## elementary step CH3N(C)CHC* → CH3NC* + CHC* on CoAl(110) with mixed Al/Co termination
harmonic transition-state theory on optB88-vdW//rev-vdW-DF2 results
remark: the same calculation in rev-vdW-DF2 missed its lab check on barriers; the program warned about an electronic state; a much lower path may exist
log10(kf/s⁻¹) at 200 °C: -1.1
log10(kf/s⁻¹) at 300 °C: 1.5
log10(kf/s⁻¹) at 400 °C: 3.3

## the reaction cyclo[C(CH2)CCHCHCH]* → cyclo[C(CH2)CCCHCH]* + H* on Sc/Si-terminated ScSi(010) (axes c < a < b)
harmonic transition-state theory on r2SCAN+rVV10//rev-vdW-DF2 results
remark: the same calculation in rev-vdW-DF2 missed its lab check on barriers
log10(kf/s⁻¹) at 200 °C: -1.2
log10(kf/s⁻¹) at 300 °C: 1.3
log10(kf/s⁻¹) at 400 °C: 3.1
log10 of the site-normalized backward rate constant in s⁻¹ at unit coverages, 300 °C: 1.7

## WOF4* + Si* → WOF3* + SiF* on Si-terminated tetragonal WSi2(112)
harmonic transition-state theory on RPBE//rev-vdW-DF2 results
log10 k_fwd (s⁻¹ per site, unit coverages) at 200 °C: 6.6
log10 k_fwd (s⁻¹ per site, unit coverages) at 300 °C: 7.6
log10 k_fwd (s⁻¹ per site, unit coverages) at 400 °C: 8.4

## surface decomposition of HN(CH3)2* to N(CH3)2* + H* on the Al termination of Al3Ti(110)
harmonic transition-state theory on RPBE//rev-vdW-DF2 results
log10(kf/s⁻¹) at 200 °C: 2.0
log10(kf/s⁻¹) at 300 °C: 4.0
log10(kf/s⁻¹) at 400 °C: 5.4
log10 of the site-normalized backward rate constant in s⁻¹ at unit coverages, 300 °C: 4.4
log10 of the fraction of gas-phase collisions with the surface that lead to reaction at 300 °C: -9.0